Computed values

| Formula | Theory | Remark | Solute segregation energy from the preferred site in bulk copper (negative for binding) [eV] |
|---|---|---|---|
| grain boundary diffusion of O along the Σ5 (210)[001] symmetric tilt grain boundary in fcc Cu | r²SCAN | this method missed its lab check | -1.14 |